compound	case	method	remark	length of the shortest titanium–iodine bond [Å]	max. Ti-I bond distance [Å]	min. Ti-Rh bond length (to surface) [Å]	maximum bond length r_max(Ti–Rh_surf) [Å]	vertical distance above the highest heavy atom of the adsorbate-free surface [Å]
uncovered (111) face of rhodium	Ti atom (bonded to 4 I, and to 4 Rh of the surface) of intact adsorbed TiI4, coverage 1.01 per nm²	r2SCAN+rVV10	partly dissociated, with a bond stretched by over 18%; at best metastable, as a reacted form is lower	2.93	3.21	2.18	3.13	1.8